Computed values

Crystal, Space group, Case, Functional, Remark, ⁹¹Zr quadrupole coupling constant CQ [MHz]
HfZrO4, Pc, "C on O's site next to W on Hf's site, polar orthorhombic phase, Hf and Zr in alternate (001) planes, charge -1, spin 1/2, on the O site with 1 Hf and 2 Zr at a mean 2.11 Å, about C1 symmetry, nucleus: Zr with 6 O at 2.10 to 2.28 Å and 1 C at 2.15 Å, 3.53 Å from the atom with the most spin", PBEsol on HSE06 geometries, not checked against measurements, -24.1
monoclinic zirconium(IV) oxide, P2₁/c, "complex formed by substitutional Mg on the Zr site and substitutional Cl on the O site, charge -2, spin 1/2, on the O site with 3 Zr at a mean 2.09 Å, about C1 symmetry, nucleus: Zr with 7 O at 2.07 to 2.27 Å, 3.18 Å from the atom with the most spin", DD-PBE0 on HSE06 geometries, not checked against measurements, -10.6